When a neutral vacancy on the Ti sublattice (VTi) in TiSi (Cmmm, #65) (32-atom cell) is calculated with PBE, the density of states within about 0.4 eV of the Fermi energy is 0.651 states/eV per atom.
We ran PBE on Sc3Al2N5 (C2/m) and found that its directionally averaged hole effective mass (harmonic mean) is 0.429 m_0.